When Y₄IrIn₃ in P4/mmm is calculated with r2SCAN meta-GGA, the ε″ (interband, 3 eV) is 12 and the ε″ (interband, 5 eV) is 8.3. We ran r2SCAN meta-GGA on BaLa₂TiN₄ in Cmcm and found that its elastic stiffness constant C44 is 29.5 GPa, its elastic stiffness constant C55 is 59.1 GPa and its elastic stiffness constant C66 is 27.3 GPa. We ran r2SCAN meta-GGA on V₆CrMn in Amm2 and found that its ωp is 5.12 eV, its root-mean-square Fermi velocity is 3.94 ×10⁵ m/s, its resistivity–mean free path product (ρλ) is 8.56 ×10⁻¹⁶ Ω m², its lowest free-carrier plasma energy is 4.75 eV, its plasma frequency along the direction where it is highest is 5.54 eV and its best-axis ρλ is 7.00 ×10⁻¹⁶ Ω m². When Ba₆Si₅N₂ in Pmmn is calculated with r2SCAN meta-GGA, the mean Bader charge on barium atoms is 1.23 e, the mean Bader charge on silicon atoms is -0.64 e and the mean Bader charge on nitrogen atoms is -2.09 e. When Ca₂PtZn₂ in C2/m is calculated with r2SCAN meta-GGA, the volume-normalised absorption cross-section of a small spherical particle in water over 400–700 nm is 26 μm²/μm³ and the volume-normalised absorption cross-section of a small spherical particle in water over 700–1350 nm is 6.4 μm²/μm³. We ran r2SCAN shifted to the HSE06 gap+SOC on thallium lead triiodide (TlPbI₃) in Cmcm and found that its refractive index n (λ → ∞) is 2.60, its ε_inf is 6.78, its refractive index at 589 nm is 3.04, its birefringence in the long-wavelength limit is 0.100, its birefringence Δn at 589 nm is 0.181 and its E_onset (direct absorption, α = 1/μm) is 2.17 eV. When Ba₂GaSn₃ in Pmm2 is calculated with r2SCAN meta-GGA, the R(450 nm) is 41 %, the R(550 nm) is 45 %, the R(633 nm) is 45 % and the R(650 nm) is 45 %. When Nb₃WB₄ in Pm is calculated with r2SCAN meta-GGA (remark: metallic, and in good metals electrons carry most of the heat), the bulk modulus divided by modulus of rigidity is 1.39, the longitudinal elastic wave velocity (vl) is 7.80 km/s, the S-wave velocity VS is 4.73 km/s, the mean sound velocity vm is 5.22 km/s, the T_Debye is 697 K and the minimum lattice contribution to the thermal conductivity is 1.9 W/(m K). When Ba₂BiNbO₆ in R3̄ is calculated with r2SCAN meta-GGA, the average electron effective mass is 0.63 m₀. We ran r2SCAN meta-GGA on Zr₃(AsO₄)₄(O₂)₂ in P1̄ and found that its bulk elastic modulus is 35 GPa. We ran r2SCAN meta-GGA on Ga₅Ge in Cmmm and found that its partial DOS of Ga 4s states at EF per eV and Ga atom is 0.11, its partial DOS of Ga 4p states at EF per eV and Ga atom is 0.23, its partial DOS of Ge 4s states at EF per eV and Ge atom is 0.072 and its partial DOS of Ge 4p states at EF per eV and Ge atom is 0.34. When Ba6Au2Al in Fmmm is calculated with r2SCAN+rVV10 (remark: metallic, and in good metals electrons carry most of the heat), the bulk modulus divided by modulus of rigidity is 1.92, the longitudinal elastic wave velocity (vl) is 2.35 km/s, the S-wave velocity VS is 1.31 km/s, the mean sound velocity vm is 1.45 km/s, the T_Debye is 125 K and the minimum lattice contribution to the thermal conductivity is 0.23 W/(m K). We ran r2SCAN+rVV10 on Ca4RhCuZn2 in P-6m2 and found that its density of states at the Fermi level is 0.62 per eV per atom. We ran r2SCAN meta-GGA on FrK₂PdF₅ in P4/mbm and found that its average electron effective mass is 20.00 m₀. We ran r2SCAN meta-GGA on La₂PdSi₃ in P6/mmm and found that its bare conduction-electron plasma energy Ep is 2.88 eV, its lowest plasmon energy is 13.84 eV, its solar-weighted absorptance of an optically thick sample is 51 %, its fraction of daylight transmitted by a 10-nm-thick film is 26 %, its hyperbolic spectral bandwidth Δ(ħω) is 0.00 eV and its average interband dielectric loss factor ε″ over the 800–2500 nm band is 19. When LuAg₃Cl₆ in R3̄ is calculated with r2SCAN+rVV10, the shortest Lu–Cl distance is 2.58 Å and the shortest Ag–Cl distance is 2.62 Å. We ran r2SCAN meta-GGA on W₂Rh₉Zn in P4/mmm and found that its ε″ (interband, 3 eV) is 26 and its ε″ (interband, 5 eV) is 7.3. When MgCu3 in Pm-3m is calculated with r2SCAN meta-GGA, the number of electrons in occupied 3d states per Cu atom is 9.8 and the band center ε_3d − EF of occupied Cu states is -3.20 eV. We ran r2SCAN+U shifted to the HSE06 gap on Na4Ni5(PO4)2(P2O7)2 in P21/c and found that its refractive index n (λ → ∞) is 1.65, its ε_inf is 2.72, its refractive index at 589 nm is 1.66, its birefringence in the long-wavelength limit is 0.017, its birefringence Δn at 589 nm is 0.018 and its Abbe value is 60. When HfTi₆Sn₆ in P6/mmm is calculated with r2SCAN meta-GGA, the number of electrons in occupied 5p states per Sn atom is 2.9 and the band center ε_5p − EF of occupied Sn states is -2.72 eV. We ran r2SCAN+rVV10 on Rb3Ce3PaTe8 in R-3m and found that its electron density-of-states effective mass is 22 m₀, its electron effective density of states (Nc) at 300 K is 2.5e+21 cm^-3, its energy distance to the next-lowest conduction band with the same spin orientation is 0.00 eV, its spin splitting between the conduction band edges is 0.25 eV, its hole density-of-states effective mass is 13 m₀ and its valence band effective density of states Nv at 300 K is 1.1e+21 cm^-3. We ran r2SCAN+rVV10 on SrLaAgSe₃ in Pnma and found that its number of electrons in occupied 4d states per Ag atom is 9.8, its silver 4d band centre (filled states only, valence band top at zero) is -3.76 eV, its number of electrons in occupied 5d states per La atom is 1.9, its number of electrons in occupied 4f states per La atom is 0.2, its lanthanum 4f band centre (filled states only, valence band top at zero) is -1.09 eV and its number of electrons in occupied 4p states per Se atom is 4.9. We ran r2SCAN meta-GGA on Zr₂Ru₅ZnSi₂ in P4/mbm and found that its resistivity × MFP, worst axis is 33.2 ×10⁻¹⁶ Ω m². When Ba₅Gd₈Co₄O₂₁ in I4/m is calculated with r2SCAN+U, the m* of holes parallel to the (001) plane is 45 m₀ and the c-axis hole effective mass is 4.0 m₀.